Simulation summary

Crystal	Space group	Theory	Calculated direct gap Eg^dir [eV]
OsGa2	No. 70	r²SCAN+rVV10	1.07